First-principles data

Calculations on Os (hcp) bicrystal with a (30-31) symmetric tilt boundary, rotation axis [1-210] with DFT (r2SCAN) (remark: not checked against measurements) yield a W_sep of 5.54 J/m².
With RPBE, we obtain for the Σ17 (223)[1-10] symmetric tilt grain boundary in rock-salt TiN (remark: not checked against measurements) a W_sep of 2.88 J/m².
With RPBE, we obtain for the CsCl-type NiAl Σ17 (530)[001] STGB (remark: not checked against measurements) a W_sep of 2.48 J/m².
Calculations on the Cu/N/Cu sandwich with fcc (001) leads and an N coverage of 7 atoms/nm² (from bottom to top, no twist between close-packed directions) with DFT (r2SCAN) (remark: this method missed its lab check; an idealized interface) yield a separation energy per unit area at the weakest plane of 1.86 J/m².
With DFT (r2SCAN), we obtain for the (10-11) twin boundary in WC-type MoP (remark: not checked against measurements) a W_sep of 3.20 J/m².
With DFT (r2SCAN), we obtain for the interface between two L1_2-Al3Sc(111) slabs with 3.5 interfacial N atoms per nm² (layers from bottom to top, close-packed rows in parallel, the two leads related by a twin) (remark: this method missed its lab check; an idealized interface) a separation energy per unit area at the weakest plane of 2.43 J/m².
With DFT-PBEsol, we obtain for the [11-2] symmetric tilt Σ25(534) grain boundary in fcc-Ir (remark: not checked against measurements) a W_sep of 4.41 J/m².
With RPBE, we obtain for the (21-33) twin boundary in hcp Ti (remark: not checked against measurements; a lower structure may exist; may depend on the cell's size; the boundary is a wide layer) a W_sep of 3.08 J/m².
With RPBE, we obtain for the (31-43) twin boundary in rhenium with the hexagonal close-packed structure (remark: not checked against measurements) a W_sep of 4.92 J/m².
Calculations on the Σ3 (22-1)/(001)[1-10] ATGB in CsCl-type RhAl with DFT-PBEsol (remark: not checked against measurements) yield a W_sep of 3.77 J/m².
Calculations on the bcc W(001)/O/bcc W(001) junction with 14.9 O atoms per nm² (from bottom to top, no twist between close-packed directions) with RPBE (remark: the same calculation in r2SCAN missed its lab check; an idealized interface) yield a separation energy per unit area at the weakest plane of 1.57 J/m².
With RPBE, we obtain for the Σ89 (850)[001] symmetric tilt grain boundary in fcc Rh (remark: not checked against measurements) a W_sep of 3.08 J/m².